Q: What does AM05 give for rhombohedral Ba2BiTaO6?
A: The average electronic part of the relative permittivity is 5.621, the directionally averaged long-wavelength refractive index is 2.371 and the birefringence (n_e − n_o) is -0.022.